Calculated properties

LDA+U gives BaMnSO in P21/m (+2% biaxial strain in the (010) plane) a calculated energy band gap of 2.00 eV.